Simulation summary

- Au2TiAl (space group Fm-3m): DFT (r2SCAN) (remark: has imaginary modes; without LO-TO splitting) highest zone-center phonon 222 cm⁻¹
- rhombohedral Mg$_3$Si$_9$B$_{36}$C (space group R3m, #160): DFT (r2SCAN) (remark: without LO-TO splitting) highest zone-center phonon 1092 cm⁻¹